Computed values

formula  symmetry  case  method  remark  result
ordered Mg₀.₇₅Cd₀.₂₅S  #221  -  PBE  doubtful  harmonic average of the effective mass of holes over crystal directions 0.376 mₑ
ordered As₂Se₁.₅S₁.₅  -  sheet  PBEsol  -  harmonic average of the effective mass of holes over crystal directions 0.506 mₑ; enthalpy of mixing from the two-dimensional end members As₂Se₃ and As₂S₃ of the same structure type 2.171 meV/atom
Sn₃Si₂GeO₁₂  #3  -  optB88-vdW  -  harmonic average of the effective mass of holes over crystal directions 2.916 mₑ
ordered Ga₀.₈Al₀.₂P₀.₈As₀.₂  #160  -  PBEsol  -  harmonic average of the effective mass of holes over crystal directions 0.215 mₑ; VRH shear modulus G 49.57 GPa; Young's modulus E in the Hill approximation 123.8 GPa; elastic stiffness coefficient c11 157.6 GPa; elastic stiffness coefficient c12 49.63 GPa
In₃GaSc₂N₆  #8  -  r2SCAN  -  harmonic average of the effective mass of holes over crystal directions 0.980 mₑ
BiSbSeTe₂  #160  -  RPBE+D3  doubtful: the gap is so narrow that the bands may be inverted  harmonic average of the effective mass of holes over crystal directions 0.119 mₑ
Al6As2PSb3  Pmm2  -  PBE  -  harmonic average of the effective mass of holes over crystal directions 0.291 mₑ; Al₂AsSb–Al₂PSb mixing energy (Pmm2 endmembers as reference) 0.855 meV/atom
Mg3ZnS3Te  Amm2  -  LDA  -  harmonic average of the effective mass of holes over crystal directions 0.329 mₑ; Zn₄S₃Te–Mg₄S₃Te mixing energy (Amm2 endmembers as reference) -23.40 meV/atom